Calculated properties

- Ga2PdSrSi (space group C2, no. 5): HSE06 hybrid DFT DOS near EF (about ±0.4 eV) 0.263 states/eV per atom
- Pb2CGe (space group R3m), N substituting for C, 25% N: r²SCAN+rVV10 DOS near EF (about ±0.4 eV) 0.300 states/eV per atom
- AlAu3Pd4 (space group I4/mmm, no. 139), neutral vacant Au site (next to 4 Au and 8 Pd), 32-atom host supercell: OFR2 DOS near EF (about ±0.4 eV) 0.425 states/eV per atom
- PdRh3Sr2Ge4 (space group P-4m2, no. 115), neutral vacant Ge site (site 1 of 3), 30-atom host supercell: r²SCAN+SOC DOS near EF (about ±0.4 eV) 0.588 states/eV per atom
- α-MoB2 (space group P6/mmm), Al substituting for B, 1 in 16: r2SCAN meta-GGA DOS near EF (about ±0.4 eV) 0.460 states/eV per atom
- Sn4MnMg (space group Fmmm, no. 69), substitutional Fe impurity at the Mn site, site fraction 1/4: r2SCAN meta-GGA DOS near EF (about ±0.4 eV) 0.460 states/eV per atom, spin polarisation near the Fermi level -1.85 %, M_tot per cell 0.843 Bohr magnetons, largest on-site spin moment 3.666 Bohr magnetons
- La4SrTe5 (space group I4/mmm, no. 139): r2SCAN meta-GGA DOS near EF (about ±0.4 eV) 0.613 states/eV per atom
- 2H-TaS2 (space group P63/mmc, no. 194), substitutional C impurity at the S site, site fraction 1/16: r²SCAN+D3(BJ) DOS near EF (about ±0.4 eV) 0.445 states/eV per atom